hexagonal AlTe2Y6(10-10) slab in P-62m, No. 189, 14.2 Å film by HISS => workfunction 2.97 eV